Relaxed structures from a DFT study of the gas-phase ligand exchange CoCl2 + Al(N(CH3)2)3 → Co(N(CH3)2)Cl + Al(N(CH3)2)2Cl

They can include metastable forms and fragments. Learned potentials proposed many of the starting structures.

A free molecule (2 C, 1 Cl, 1 Co, 6 H and 1 N atoms, quartet), relaxed in ωB97X-D3(BJ):
11
pbc="F F F"
Co 0.747 1.299 1.297
C -0.031 -1.305 0.361
H 0.541 -1.883 -0.39
H 0.362 -1.564 1.356
H -1.082 -1.65 0.311
N 0.071 0.121 0.122
C -0.437 0.501 -1.182
H 0.119 -0.001 -1.996
H -0.348 1.589 -1.335
H -1.505 0.231 -1.295
Cl 1.564 2.662 2.75

The products' complex (1 Al, 6 C, 2 Cl, 1 Co, 18 H and 3 N atoms, quartet), relaxed in ωB97X-D3(BJ):
31
pbc="F F F"
Co -1.73 -0.379 -0.973
Cl -3.413 -1.474 -1.74
Cl 1.442 2.502 0.267
Al 0.515 0.59 0.172
C 2.597 -0.604 1.753
H 2.955 0.435 1.718
H 3.397 -1.25 1.336
H 2.479 -0.883 2.82
N 1.356 -0.741 1.019
C 0.851 -2.094 1.041
H -0.096 -2.183 0.476
H 0.642 -2.452 2.07
H 1.56 -2.817 0.588
C -0.016 1.261 -2.586
H 0.98 1.689 -2.789
H -0.466 0.95 -3.544
H -0.632 2.066 -2.16
N 0.078 0.121 -1.657
C 0.898 -0.94 -2.259
H 0.962 -1.806 -1.59
H 0.465 -1.27 -3.218
H 1.926 -0.583 -2.45
C -1.708 0.103 1.966
H -1.311 0.711 2.798
H -1.287 -0.906 2.058
H -2.803 0.036 2.08
N -1.356 0.695 0.668
C -1.955 2.036 0.557
H -1.711 2.496 -0.412
H -3.053 1.984 0.649
H -1.568 2.709 1.341
